Calculated properties

We ran DFT-PBE on CaCuSn in Pnma, no. 62 (no spin) and found that its ρ is 5.47 g cm⁻³, its cohesive energy per atom is 3.33 eV atom⁻¹ and its Fermi-level density of states is 0.47 per eV per atom.